First-principles data

* proton bound to O at the head-to-tail 90° domain wall on (011) in polar orthorhombic (Pca21) HfO2, a twin that exchanges b and c, by the operation (a,c,b), charge +1, defect at (0.25, 0.75, 0.75) of the non-polar parent's cell, 3-fold O site, one defect per 74 Å² of wall, wall moving with oxygen staying in its cation tetrahedron: r²SCAN on r²SCAN+rVV10 geometries (remark: not checked against measurements) DW migration barrier, defect-free, same wall area 0.064 eV
* non-crystalline Ga₂O₃, H atom (nearest O at 0.979 and 2.42 Å; its O has Ga at 2.11 Å (which has 5 O), Ga at 2.13 Å (5 O), Ga at 2.24 Å (6 O)) at interstitial H (charge 0; as a hydroxyl; nearest metals Ga at 2.2 Å, Ga at 2.6 Å, Ga at 2.7 Å, Ga at 2.7 Å and Ga at 2.7 Å): HSE06 on r²SCAN geometries (remark: not checked against measurements; a learned potential made the glass; this form is never the stable one in HSE06) ¹H Fermi contact hyperfine coupling -21.5 MHz, ¹H HFCC (smallest-magnitude principal component) 14.5 MHz, intermediate-magnitude principal value of the ¹H hyperfine tensor -36.4 MHz, largest-magnitude principal value of the ¹H hyperfine tensor -42.5 MHz
* the gas-phase reaction SiMe3(iBu) → SiMe3 + iBu: CCSD(T)//PBE0-D3(BJ) bond strength as the dissociation enthalpy at T = 298 K 369.7 kJ mol⁻¹
* vacancy of As in free-standing monolayer arsenene (buckled honeycomb): rev-vdW-DF2 favored charge state with the Fermi energy at the gap centre 0.00 e